Simulation summary

formula & symmetry & system & functional & remark & result \\
\hline
rhodium metal & No. 225 & open [11$\bar{2}$] step on the (111) surface, unreconstructed, monatomic step, from vicinal (243), terrace width 8.0 Å & LDA on rescaled PBEsol geometries & the same calculation in r2SCAN+rVV10 missed its lab check & step formation energy E$_{step}$ per unit cell along the step 1143 meV; formation energy per unit length of step edge 248.5 meV/Å \\
ruthenium & No. 194 & step edge parallel to [$\bar{1}$2$\bar{1}$0] between (10$\bar{1}$0) terraces, monolayer-high step on the unreconstructed (40$\bar{4}$1) vicinal surface, 16.9 Å wide terraces with closely spaced top two planes, PBEsol minimum-energy edge termination with 8-fold coordinated Ru as its least coordinated atom & LDA on rescaled PBEsol geometries & the same calculation in r2SCAN+rVV10 missed its lab check & step formation energy E$_{step}$ per unit cell along the step 274 meV; formation energy per unit length of step edge 102.4 meV/Å \\
nickel monoaluminide & No. 221 & step edge parallel to [1$\bar{1}$0] between (110) terraces, single-height step on vicinal (3 3 $\bar{1}$) with 8.6 Å wide terraces, no reconstruction, PBEsol lowest-energy edge at midpoint chemical potentials, minimum coordination number 7 at Al, 0.5 extra Al atoms per repeat unit with respect to the bulk and terraces & LDA on rescaled PBEsol geometries & the same calculation in r2SCAN+rVV10 missed its lab check & formation energy per step period at the center of the chemical potential range bounded by the pure elements 456 meV; step energy per unit length at chemical potentials midway between the pure-element limits 113.7 meV/Å; step energy per repeat unit under Ni-rich conditions (Δμ_Ni = 0 relative to elemental Ni) 811 meV; step energy per repeat unit under Al-rich conditions (Δμ_Al = 0 relative to elemental Al) 101 meV \\
tungsten disilicide & - & step edge parallel to [1$\bar{1}$0] between (110) terraces, C11b structure, unreconstructed, one layer high, from the vicinal (1 1 -1) surface with terraces 7.8 Å wide, third lowest-energy edge termination in PBEsol at midway chemical potentials, whose least coordinated atom is W with 5 neighbours, with 1 fewer Si atom per period than the crystal and its terraces would have & LDA on rescaled PBEsol geometries & the same calculation in r2SCAN+rVV10 missed its lab check; the unreconstructed terrace may be unstable against steps & formation energy per step period at the center of the chemical potential range bounded by the pure elements 1869 meV; step energy per unit length at chemical potentials midway between the pure-element limits 413.9 meV/Å; step energy per repeat unit under W-rich conditions (Δμ_W = 0 relative to elemental W) 1545 meV; step energy per repeat unit under Si-rich conditions (Δμ_Si = 0 relative to elemental Si) 2194 meV \\